At the GFN1-xTB (tight binding) level, a neutral Ge monovacancy (site 1 of 7) in ordered Ge0.875Sn0.125 (space group Pmn21) (32-atom cell) shows a calculated energy of the lowest unoccupied state relative to the highest occupied state of 0.000 eV.
At the PBEsol level, a neutral Si monovacancy (next to 3 Si and 1 Sn) in ordered Sn0.25Si0.75 (space group R3m) (28-atom cell) shows a calculated energy of the lowest unoccupied state relative to the highest occupied state of 0.000 eV.
According to PBE0+D3(BJ)-ATM, C substituting for N (3-fold site) in Al2InN3 (space group Cmc21) (1 in 18) has a calculated energy of the lowest unoccupied state relative to the highest occupied state of 1.629 eV, a cell spin magnetic moment of 1 μB and a maximum local spin moment of 0.376 μB.
According to PBEsol, a neutral Cu interstitial in Ga3PAsSb (space group P3m1) (24-atom cell) has a calculated energy of the lowest unoccupied state relative to the highest occupied state of 0.000 eV.
According to HSE06@PBE, a neutral Hf monovacancy in hafnium tetrachloride (space group P-1) (30-atom cell) has a calculated energy of the lowest unoccupied state relative to the highest occupied state of 2.496 eV.
At the HSE06 level, Cd on the Ga site in In2GaSb3 (space group I-4m2) (1 in 5) shows a calculated energy of the lowest unoccupied state relative to the highest occupied state of 0.000 eV and a maximum local spin moment of 0.125 μB.
At the vdW-DF-C09 level, Ga5P2As2Sb (space group Cm) shows a calculated energy of the lowest unoccupied state relative to the highest occupied state of 0.000 eV.
According to PBEsol, MgCd3Zn2O6 (space group P3m1) has a calculated energy of the lowest unoccupied state relative to the highest occupied state of 0.000 eV.
According to PBEsol, RbKTl4Bi2 (space group R-3m) has a calculated energy of the lowest unoccupied state relative to the highest occupied state of 0.000 eV.
At the PBE level, Ge on the N site (next to 1 Al and 5 Sc) in ordered Sc0.75Al0.25N (space group Cmmm) (1 in 16) shows a calculated energy of the lowest unoccupied state relative to the highest occupied state of 0.000 eV.
According to SCAN, In4Ga3As4Sb3 (space group P1) has a calculated energy of the lowest unoccupied state relative to the highest occupied state of 0.000 eV.
At the PBE level, KSb2 (space group C2/m) shows a calculated energy of the lowest unoccupied state relative to the highest occupied state of 0.142 eV.
According to r²SCAN, neutral antisite In on the Ga sublattice (site 1 of 2) in ordered In0.5Ga0.5As (space group R3m) (32-atom cell) has a calculated energy of the lowest unoccupied state relative to the highest occupied state of 0.000 eV.
At the HSE06@PBE level, a neutral Si monovacancy in ordered Ge0.5Si0.5O2 (space group P21) (24-atom cell) shows a calculated energy of the lowest unoccupied state relative to the highest occupied state of 2.415 eV, a cell spin magnetic moment of 4 μB and a maximum local spin moment of 0.588 μB.
At the LDA level, a neutral Sb monovacancy in antimony selenobromide (space group Pnma) (24-atom cell) shows a calculated energy of the lowest unoccupied state relative to the highest occupied state of 0.000 eV.
At the GFN1-xTB (tight binding) level, substitutional Ge (site 2 of 2) in silicon-XII (1 in 32) shows a calculated energy of the lowest unoccupied state relative to the highest occupied state of 0.031 eV.